* Nb4W2Mo3 (11-20) surface (#164), t_film = 9.0 Å: HISS (remark: doubtful: it includes the strain energy of another functional's geometry) surface energy per unit area 3.15 J/m^2
* MoCo3Si5 (11-20) surface (#156), t_film = 3.8 Å: HSE06 hybrid DFT (remark: doubtful: it includes the strain energy of another functional's geometry) surface energy per unit area 2.21 J/m^2
* Ca2MgO3 (11-20) surface (#164), t_film = 8.1 Å: sX-LDA (remark: doubtful: it includes the strain energy of another functional's geometry) surface energy per unit area 1.80 J/m^2
* MnRuNiAl (F-43m), (110) surface, 8.2 Å film: MACE-MPA-0 (machine-learned potential) surface energy per unit area 1.94 J/m^2
* EuHBr (P4/nmm), (100) surface, 10.1 Å film: DFT (PBEsol) surface energy per unit area 0.59 J/m^2
* Ga2Ge2O7 (C2/m), (010) surface, 4.3 Å film: SevenNet-0 (machine-learned potential) surface energy per unit area 1.06 J/m^2
* Ti2GaC MAX phase (10-10) surface, t_film = 10.5 Å: HSEsol (remark: doubtful: it includes the strain energy of another functional's geometry) surface energy per unit area 3.05 J/m^2
* Ba2SrWO6 (010) surface (#12), t_film = 6.0 Å: rMS-RPBEl (remark: doubtful: it includes the strain energy of another functional's geometry) surface energy per unit area 0.64 J/m^2
* FePd5 (Cmmm), (010) surface, 11.4 Å film: DFT (PBEsol) surface energy per unit area 1.81 J/m^2
* ilmenite zinc metastannate (10-11) surface, t_film = 8.7 Å: vdW-DF-C09 (remark: doubtful: it includes the strain energy of another functional's geometry) surface energy per unit area 2.08 J/m^2
* Mg3HfNi4 (110) surface (#123), t_film = 8.7 Å: MACE-MPA-0 (machine-learned potential) surface energy per unit area 1.25 J/m^2
* SrCaAuAg (110) surface (#216), t_film = 5.2 Å: DFT (PBEsol) surface energy per unit area 0.52 J/m^2